DFT results

Crystal	System	Theory	Remark	Oxygen-17 quadrupolar coupling C_Q [MHz]
amorphous InGaZnO4 with a low mass density of 4.75 g cm⁻³	O atom (bonded to 2 In and 1 Ga; 3.32 Å from the defect) at an O vacancy holding two H (charge +2; as one H on metal and a hydroxyl; the missing O was bonded to 2 In, 1 Ga and 1 Zn; nearest metals Ga at 1.9 Å, In at 2.2 Å, In at 2.6 Å, Zn at 2.6 Å and Zn at 3.5 Å)	HSE06 on r²SCAN geometries	such values missed their lab check; a learned potential made the glass	4.90